[r²SCAN] Ni7Al3(010) surface in C2/m, 7.3 Å film: surface energy σ = 2.41 J/m2
[PET-OMat-S (machine-learned potential)] CoNi3 in P4/mmm, (110) surface, 3.5 Å film: surface energy σ = 2.39 J/m2
[r²SCAN] Co2Pt(100) surface in C2/m, 15.4 Å film: surface energy σ = 2.22 J/m2
[PBEsol] FrOsF6 in R-3, (11-20) surface, 12.1 Å film: surface energy σ = 0.07 J/m2
[SOGGA] ZnAl in P4/mmm, (110) surface, 7.9 Å film (remark: doubtful: it includes the strain energy of another functional's geometry): surface energy σ = 1.18 J/m2
[HSE06] Ta5WRu4 in P4/mmm, (101) surface, 9.4 Å film (remark: doubtful: it includes the strain energy of another functional's geometry): surface energy σ = 2.98 J/m2
[HSE06] Au8InSn2(001) surface in C2/m, 12.9 Å film (remark: doubtful: it includes the strain energy of another functional's geometry): surface energy σ = 0.48 J/m2
[PBEsol] Ca2RhAl3 in P63/mmc, (10-10) surface, 4.8 Å film: surface energy σ = 1.02 J/m2
[BEEF-vdW] MnCuGa(11-20) surface in P-6m2, 4.1 Å film (remark: doubtful: it includes the strain energy of another functional's geometry): surface energy σ = 1.24 J/m2
[BLYP] hcp silver(10-11) surface, 6.6 Å film (remark: doubtful: it includes the strain energy of another functional's geometry): surface energy σ = 0.55 J/m2 [observed: Ag (Fm-3m): mean surface energy = 1.13 J/m²]
[PBEsol] Mg4Y3Cu2(001) surface in C2/m, 7.6 Å film: surface energy σ = 0.89 J/m2
[optB86b-vdW] YAgS2 in P-421m, (001) surface, 8.2 Å film (remark: doubtful: it includes the strain energy of another functional's geometry): surface energy σ = 0.71 J/m2
[HSE06] Yb5Si3(10-11) surface in P6_3/mcm, 7.1 Å film (remark: doubtful: it includes the strain energy of another functional's geometry): surface energy σ = 0.84 J/m2
[PET-MAD-S 1.6 (machine-learned potential)] CaMg4Au2 in P42/mnm, (001) surface, 11.1 Å film: surface energy σ = 0.94 J/m2
[HSEsol] BaMg2AgSi(100) surface in I4mm, 4.5 Å film (remark: doubtful: it includes the strain energy of another functional's geometry): surface energy σ = 0.79 J/m2
[r2SCAN+D3(BJ)-ATM] Sr2Cu in C2/m, (010) surface, 8.6 Å film: surface energy σ = 0.64 J/m2